DFT results

Formula	Symmetry	Method	Absorption of a small sphere in water (400 to 700 nm) [μm²/μm³]	Absorption of a small sphere in water (700 to 1350 nm) [μm²/μm³]
Sc₃RuPt₂Ga₃	P6̄2m	DFT-r2SCAN	12	7.0